First-principles data

With r2SCAN, we obtain for Ag$_2$GeTe$_4$Zn in I$\bar{4}$2m (elements: metals) a lowest formation energy of an A$_B$ + B$_A$ antisite defect pair of -0.04 eV.
With r2SCAN, we obtain for the (01$\bar{1}$2) Cu$_5$LiS$_{42}$Si$_6$Y$_{18}$ surface in R3 (remark: perhaps lowered by a distortion) a surface energy γ of 0.7 J/m2.
Calculations on the (110) Ge$_4$Ta$_3$Y$_2$ surface in P2$_1$/c with r2SCAN yield a work function of 2.9 eV.
Calculations on the (10$\bar{1}$1) γ2-Al$_8$Mn$_5$ surface with r2SCAN yield a surface energy γ of 1.4 J/m2.
With r2SCAN, we obtain for the (01-1) surface of Hf15AuC8N8 in P1 a surface energy γ of 2.2 J/m2.
Calculations on Co$_6$Fe$_5$Ge in Immm with r2SCAN yield a V/N of 12 A^3/atom.
With r²SCAN+rVV10, we obtain for the (60-1) surface of Cu2ZrTe3 in C2/m a surface energy γ of 0.4 J/m2.
With r2SCAN, we obtain for a neutral V$_{Zn}$ center in Cu$_2$In$_2$S$_5$Zn in Cm a total magnetic moment difference (cell with one vacancy minus perfect cell) of 0.49 Bohr magnetons.
Calculations on Th3P4-type La$_3$Se$_4$ with r2SCAN yield a bulk modulus K of 68 GPa.
Calculations on aluminum orthoniobate in Cm with HSE06 yield a net spin moment of 0.0 μ_B/atom.
With r2SCAN, we obtain for the (100) AlAuTi$_2$ surface in P4/mmm a surface energy γ of 1.8 J/m2.
Calculations on Co$_{47}$Ga$_{16}$Ta in Fmm2 with r2SCAN yield a bulk modulus K of 181 GPa.
Calculations on BiPdTe in P213 with r2SCAN yield a rigidity modulus of 31 GPa and an elastic modulus (E) of 82 GPa.
With RPBE, we obtain for the (111) surface of HfIr3 in Pm-3m an O adsorption energy (RPBE) of -0.33 eV, a N adsorption energy (RPBE) of -1.20 eV and a RPBE adsorption energy difference E$_{ads}$(N) − E$_{ads}$(O) of -0.866 eV.
With r2SCAN, we obtain for the (12-32) surface of W7Mo in R-3m a work function of 4.3 eV.
Calculations on AgCl$_{18}$KNb$_6$Sr in R3 (start: r²SCAN) with GW (G0W0 from r²SCAN) yield a computed band-gap energy of 2.0 eV.
Calculations on the (100) surface of TaW5 in Cmmm with r2SCAN yield a surface energy γ of 3.5 J/m2.
Calculations on Cd$_2$HgTe$_3$ in Cc with HSE06 with spin-orbit coupling where it matters, at 300 K yield a HSE06 hole DOS mass of 0.71 m_0.
Calculations on NiAs-type scandium monotelluride with r²SCAN+rVV10 yield an equilibrium crystal shape (ECS) elongation of 1.15, an equilibrium crystal shape (ECS) flatness of 1, a percentage of total facet area from the dominant form in the equilibrium morphology of 45 %, a ⟨γ⟩_Wulff of 0.86 J/m2, an E$_f$ of a 5 nm nanoparticle of -1.188 eV atom⁻¹ and a sphericity of the equilibrium crystal shape of 0.94.
With r²SCAN+U, we obtain for orthorhombic ErVO₃ a V/N of 11 A^3/atom.
Calculations on B$_3$Ba$_3$BrO$_9$Pb$_2$ in C222$_1$ with r2SCAN yield a density of 5.90 g cm⁻³, an energy relative to competing phases of -12 meV/atom and an atomization energy per atom of 5.75 eV atom⁻¹.
With r²SCAN+rVV10, we obtain for BiS$_6$Sc$_3$ in Pnma (remark: with spin-orbit coupling) an energy relative to competing phases of 41 meV/atom.
Calculations on the (110) TiW$_7$ surface in Im$\bar{3}$m (sites: 1) with RPA, on RPBE's structures yield an OH adsorption energy (RPA) of -1.75 eV.
Calculations on IMnO$_2$Sr in Cmcm with r²SCAN+U yield a net spin moment of 0.0 μ_B/atom.
Calculations on Cu$_8$MoO$_{32}$V$_7$ in P1 with r²SCAN+U+rVV10 yield a density of 4.74 g cm⁻³ and an energy relative to competing phases of 125 meV/atom.
With r²SCANh, we obtain for Ca$_7$HgNb$_{16}$O$_{32}$ in Cm a V/N of 13 A^3/atom.
With r²SCAN+rVV10, we obtain for C$_6$H$_4$O$_4$N$_2$ in P2$_1$/c a bulk modulus K of 16 GPa.
With r2SCAN, we obtain for CsTe$_3$YZn in Cmcm a ΔH$_f$ of -1.3 eV atom⁻¹.
With HSEsol, we obtain for Br$_{24}$Cs$_{16}$Hg$_7$I$_8$Sr in Cm a net spin moment of 0.0 μ_B/atom.
With r2SCAN, we obtain for the (121) Cu$_2$O$_2$Tl surface in Imma a surface energy γ of 0.6 J/m2.
With HSEsol, we obtain for In$_{31}$LuS$_{16}$Se$_{32}$ in Cm a ΔH$_f$ of -0.6 eV atom⁻¹.
With r²SCAN+rVV10, against HSE06's band edges, we obtain for Mo on Sn's site in Sn3O4 in P21/c a donor transition level below the conduction band minimum of 1.24 eV and an energy separation between the deepest defect level and the nearest band edge of 1.24 eV.